First-principles data

According to r2SCAN meta-GGA, an O atom (bonded to 1 In, 2 Ga and 1 Zn; 3.50 Å from the defect) at interstitial H (charge -1; as a hydroxyl; nearest metals Ga at 2.4 Å, In at 2.8 Å, In at 2.9 Å, In at 3.1 Å and Ga at 3.1 Å) in amorphous In-Ga-Zn-O (In:Ga:Zn = 3:2:1) (remark: such values missed their lab check; a learned potential made the glass; metals trap two of the electrons, and in HSE06 such forms are almost never as stable as charge +1; includes a lasting rearrangement of the glass) has a quadrupole coupling C_Q of ¹⁷O of -2.40 MHz and a field-gradient asymmetry η of 0.50.

At the rev-vdW-DF2 on r²SCAN+rVV10 geometries level, lone iron atom on a free-standing one-layer h-BN membrane with a 21.8° pentagon/heptagon tilt grain boundary of the B-B bonded type (remark: the same calculation in r2SCAN+rVV10 missed its lab check) shows a binding energy (at its deepest site, against the free atom, positive if bound) of 1.11 eV, an energy relative to the free atom (at the transition state for passing through) of 0.30 eV, an energy relative to an adatom on the pristine sheet (at its deepest site) of -0.82 eV and an energy relative to an adatom on the pristine sheet (at the transition state for passing through) of 0.59 eV.

At the r²SCAN-D4//ωB97X-D3(BJ) level, the gas-phase dissociative electron attachment e⁻ + BHMe → BH + CH3⁻ (remark: not checked against measurements) shows a thermochemical threshold energy at 0 K of 4.04 eV.

At the r2SCAN meta-GGA level, the H interstitial next to the H interstitial (Hᵢ–Hᵢ) in c-BAs (charge 0, C3v symmetry, local vibrational mode: the highest of 6, mainly a stretch of B-H) (remark: the cell may be too small) shows a harmonic wavenumber of 2621 cm-1, a harmonic wavenumber (64-site cell, one k-point) of 2607 cm-1, a harmonic wavenumber (D in place of H at both of the defect's H) of 1918 cm-1 and a harmonic wavenumber (¹⁰B in place of ¹¹B at a B 1.18 Å from the defect's H) of 2630 cm-1.

At the DFT (PBEsol) level, an adsorbed molybdenum cluster of 3 atoms on single-layer WSe₂ (prior to any reaction with the substrate) (remark: the same calculation in r2SCAN+rVV10 missed its lab check; the flat form isn't level) shows an energy of the heaped or upright form less the flat-lying form of -0.08 eV.

At the B2GP-PLYP-D3(BJ)//ωB97X-D3(BJ) level, the SiHBrI⁻ + Cl dissociation channel of electron attachment to an isolated SiHClBrI molecule (remark: not checked against measurements) shows a thermochemical threshold energy at 0 K of 1.88 eV.

At the r²SCAN+rVV10 level, isolated Sc atom on defective free-standing ML 1H-MoSe₂ (one V_Se, upper Se sublayer) (adsorbed from above, 80-atom sheet supercell) shows a highest filled level relative to the vacuum (on the atom's side) of -4.88 eV and a lowest empty level relative to the vacuum (on the atom's side) of -4.29 eV.

At the r2SCAN meta-GGA level, substitutional Ru solute on the Mo site at a coherent (112) twin boundary in Mo [Im-3m, #229] shows a Bader charge of Ru (on the site nearest the fault plane) of -0.84 e, a distance from Ru to its nearest atom (on the site nearest the fault plane) of 2.728 Å, a Bader charge of Ru (far from the fault) of -0.86 e, a distance from Ru to its nearest atom (far from the fault) of 2.741 Å and a relaxation volume (far from the fault) of -1.8 Å³.

At the transition-state theory on r²SCAN+rVV10 level, the reaction RuO4 → RuO3* + O* at a full inhibitor layer of 1,3-dimethylimidazol-2-ylidene (bound by IMe → C5H7N2* + ½ H2; 3.4 per nm²), less one molecule per cell, on bare Cu(111) surface (cell footprint 1.48 nm², gas pressure set to 10 Pa) (remark: not checked against measurements; the inhibitors move aside, over an unknown barrier; with estimated vibrations) shows a Arrhenius activation energy of the reaction from the adsorbed state (250 °C) of 0.73 eV, a log10 of the prefactor of the reaction from the adsorbed state in s⁻¹ (250 °C) of 13.2, a log10 of the rate constant of the reaction from the adsorbed state in s⁻¹ (250 °C) of 6.1, a log10 of the reverse rate constant in s⁻¹ (250 °C) of 9.6 and a log10 of the forward rate per site in s⁻¹, ignoring the reverse reaction (250 °C) of 4.2.

According to r²SCAN + T-matrix and Boltzmann transport, the Fe interstitial (Feᵢ) in cubic diamond (C) (neutral charge state, spin moment 2 μB, defect density 1×10²⁰ cm⁻³) (remark: this method missed its lab check; leaves out scattering by the defect's spin or reorientation) has a lattice thermal conductivity at 300 K (free paths limited by boundaries to 20 nm) of 53.6 W/(m K), a lattice thermal conductivity at 300 K (free paths limited by boundaries to 100 nm) of 116 W/(m K) and a lattice thermal conductivity at 300 K (free paths limited by boundaries to 1000 nm) of 187 W/(m K).

According to r²SCAN on HSE06 geometries, the Mn interstitial (Mnᵢ) in diamond cubic Si [Fd-3m, #227] (charge +2, spin 5/2, about Td symmetry, nucleus: Si with 4 Si at 2.36 to 2.43 Å and 1 Mn at 2.77 Å, 2.77 Å from the atom with the most spin, mean of 6 alike) (remark: the isotropic part lacks core polarization) has an isotropic ²⁹Si hyperfine coupling a of -4.10 MHz and an axial ²⁹Si hyperfine coupling b (A∥ = a + 2b) of -1.29 MHz.

According to transition-state theory with Eckart tunneling on ωB97M-V//ωB97X-D3(BJ), the gas-phase abstraction Mo((CH3)3CN)2(N(CH3)2)2 + H → Mo(CH3C(CH2)(CH3)N)((CH3)3CN)(N(CH3)2)2 + H2 (remark: not checked against measurements) has a log10 of the reaction probability per collision (100 °C, high-pressure limit) of -7.4, a log10 of the reaction probability per collision (200 °C, high-pressure limit) of -6.3, a log10 of the reaction probability per collision (300 °C, high-pressure limit) of -5.6 and a log10 of the reaction probability per collision (400 °C, high-pressure limit) of -5.0.

According to spin-polarized r²SCAN+rVV10 on geometries relaxed without spin, a shorted capacitor of polar (Pca21) Hf0.5Zr0.5O2 (111) between Ru(0001) electrodes (6 cation planes thick, ordered alloy, hcp Ru strained to fit the film, abrupt single-domain model, polarization counted from cubic fluorite, with W in place of all the outermost cations and 1 O added for each outermost cation at its top interface, polarized away from the top interface) (remark: the same calculation in HSE06 missed its lab check; the film became distorted at an interface) has an electron barrier (interface that the polarization points away from) of 1.71 eV, an electron barrier (interface that the polarization points toward) of 1.99 eV, a hole barrier (interface that the polarization points away from) of 2.82 eV and a hole barrier (interface that the polarization points toward) of 2.54 eV.

At the transition-state theory on rev-vdW-DF2//r²SCAN+rVV10 level, the reaction O-H* + Hf(NMe2)4 → O-Hf(NMe2)3* + HNMe2 (Hf(NMe2)4 = tetrakis(dimethylamido)hafnium) at a full inhibitor layer of (dimethylamino)trimethylsilane (bound by SiMe3(NMe2) + H* → SiC3H9* + C2H7N; 2.0 per nm²) on β-phase Si₃N₄(0001) covered by 6.0 OH and 6.0 NH per nm² (cell footprint 1.50 nm², gas pressure set to 10 Pa) (remark: not checked against measurements; from a constrained structure, not a true saddle; the slab has a lower form; with estimated vibrations) shows a log10 of the net rate per site in s⁻¹, ignoring competing reactions (150 °C) of -14.3, a log10 of the net rate per site in s⁻¹, ignoring competing reactions (250 °C) of -12.2 and a log10 of the net rate per site in s⁻¹, ignoring competing reactions (350 °C) of -10.7.

According to a collision-limit estimate on CCSD(T)//PBE0-D3(BJ), the gas-phase reaction ZnH(SiMe3) → ZnH + SiMe3 (remark: not checked against measurements) has a log10 of an upper bound on the high-pressure rate constant in s⁻¹ (200 °C) of -14.5, a log10 of an upper bound on the high-pressure rate constant in s⁻¹ (300 °C) of -8.9 and a log10 of an upper bound on the high-pressure rate constant in s⁻¹ (400 °C) of -4.9.

At the PBE0-D3(BJ)/SMD//B3LYP-D4 level, the aqueous cleavage of the Si-Si bond of SiH(OH)-SiH2 in the ring SiH(OH)(SiH2)3 (a cluster model of amorphous silicon) by OH⁻ (3 further explicit waters, etchant at 1 mol/L, associative path) (remark: this method missed its lab check) shows a Gibbs energy of the reactant complex relative to the separated reactants (25 °C) of -19.2 kJ/mol, a Gibbs energy of the first transition state relative to the separated reactants (Si-O forms, 25 °C) of 36.9 kJ/mol, a Gibbs energy of the first intermediate relative to the separated reactants (adduct, 25 °C) of -4.3 kJ/mol, a Gibbs energy of the second transition state relative to the separated reactants (Si-Si breaks, 25 °C) of -0.3 kJ/mol, a Gibbs energy of the second intermediate relative to the separated reactants (with the bond broken and a new group on the center, 25 °C) of -57.0 kJ/mol and a Gibbs energy of the third transition state relative to the separated reactants (2 H transfers, 25 °C) of -41.6 kJ/mol.

At the scalar-relativistic PBE0 level, the nitrogen–aluminum neutral-atom pair in isolation (lowest-energy state found, classical scattering from the repulsive branch, as a function of c.m. collision energy) (remark: not checked against measurements) shows a momentum-transfer cross section (at 100 eV) of 1.84 Å², a momentum-transfer cross section (at 300 eV) of 0.920 Å², a momentum-transfer cross section (at 1000 eV) of 0.391 Å² and a momentum-transfer cross section (at 3000 eV) of 0.145 Å².

At the r²SCAN+rVV10 level, the reaction Si-O + HF → Si-F + H-O of one molecule with one Si-O bond in amorphous SiOₓ with x = 1.75 (modelled as Si40O70) (at one 1.63 Å bond picked for a low product, with the attacked Si bonded to 4 O, and the leaving O to 2 Si at an angle of 139° to the bond, in the product) (remark: the glass is a bond-switching model) shows a distance from the attacked Si to the leaving O of 3.40 Å, a distance from the attacked Si to the molecule's F of 1.58 Å, a distance from the molecule's F to the transferred H of 2.85 Å and a distance from the leaving O to the transferred H of 0.97 Å.

According to optB88-vdW//rev-vdW-DF2, COH(ads) → CO(ads) + H(ads) on Si-terminated TaSi₂(10-12) (remark: not checked against measurements) has a reaction energy (each species adsorbed separately) of -0.79 eV.

At the RPBE//rev-vdW-DF2 level, the reaction Sc(Me-amd)Cp2* → Sc(cyclo[CCHCHCHCH])(Me-amd)(Cp)* + H* on Al/Sc-terminated Al3Sc(111) (Me-amd: N,N'-dimethylacetamidinate) (remark: a lower path, on which other bonds change too, may exist) shows an energy of the transition state relative to the gas-phase reactant of 1.52 eV.

According to CCSD(T)//PBE0-D3(BJ), the gas-phase reaction Mo(tBu)F5 → MoF5 + tBu has a bond dissociation enthalpy at 298 K of 117.3 kJ/mol.

At the r²SCAN-D4//ωB97X-D3(BJ) level, the gas-phase dissociative ionization e⁻ + ZrFCl2 → ZrFCl + Cl⁺ + 2 e⁻ (remark: not checked against measurements) shows a thermochemical threshold energy at 0 K of 18.38 eV.

At the rev-vdW-DF2 level, the sublimation 1/2 Ga2(C8H18As)2(Et)4(s) → GaAsC12H28(g) (C8H18As has SMILES CC(C)(C)[As-]C(C)(C)C) (hypothetical P2/c molecular crystal with 2 formula units in the primitive cell, packing taken from the In analog) (remark: this method missed its lab check on differences between like compounds) shows a change in zero-point energy on sublimation of -7.3 kJ/mol.

At the DFT-LDA level, a 4-layer stack of BN in Ab Bc Cb Ac stacking (bottom-up stacking notation, uppercase anions) (remark: not checked against measurements) shows a mean electrostatic potential at layer 2's atoms minus layer 1's (from the bottom) of 161.1 mV, a mean electrostatic potential at layer 3's atoms minus layer 2's (from the bottom) of 0.0 mV and a mean electrostatic potential at layer 4's atoms minus layer 3's (from the bottom) of -161.1 mV.